Simulation summary

orthorhombic AsHf2Mg2Sb in Cmcm was studied in PET-OMat-S (machine-learned potential), where its ΔEf equals -0.45 eV atom⁻¹. rhombohedral As3Cd2KMg2 in R-3m was studied in r2SCAN, where its ΔEf equals -0.60 eV atom⁻¹. Within PET-MAD-S 1.6+D3(BJ) (machine-learned potential), monoclinic PtS6SeTe in Cm is found to have a ΔEf of -0.10 eV atom⁻¹. Within BEEF-vdW, Sr3PdSn3Bi2 in P-62m (remark: doubtful: it includes the strain energy of another functional's geometry) is found to have a ΔEf of -0.62 eV atom⁻¹. orthorhombic CdHg2Se4Sn in Pmn2_1 was studied in r²SCAN+SOC (remark: doubtful: it includes the strain energy of another functional's geometry), where its ΔEf equals -0.34 eV atom⁻¹. Within PBEsol, orthorhombic AlMn5 in Cmmm is found to have a ΔEf of -0.12 eV atom⁻¹. monoclinic NbSe6W2 in Cm was studied in r2SCAN (remark: doubtful: it includes the strain energy of another functional's geometry), where its ΔEf equals -0.72 eV atom⁻¹. An atomically thin sheet of rhombohedral Pt3Se5Te in R3 (1L nanosheet) was studied in PET-OMat-S (machine-learned potential) (remark: doubtful: it includes the strain energy of another functional's geometry), where its ΔEf equals -0.38 eV atom⁻¹. Within LDA, tetragonal FeNi5 in P4/mmm (remark: doubtful: it includes the strain energy of another functional's geometry) is found to have a ΔEf of -0.01 eV atom⁻¹. tetragonal Ag3F4LiSr4Te4 in I-42m was studied in r2SCAN, where its ΔEf equals -2.27 eV atom⁻¹. Within PBEsol, Cu3AuInSb in R3m is found to have a ΔEf of 0.01 eV atom⁻¹. Within PBEsol, Ra2ScSbO6 in Fm-3m is found to have a ΔEf of -2.73 eV atom⁻¹.